* Al2SbAs (P-4m2), Hf on Al's site, an ordered alloy: DFT-HSE06 r_min(Hf–As), charge state q = +1 2.61 angstrom, Hf off-site displacement, q = +1 0.12 angstrom, r_min(Hf–As), charge state q = 0 2.60 angstrom, Hf off-site displacement, q = 0 0.32 angstrom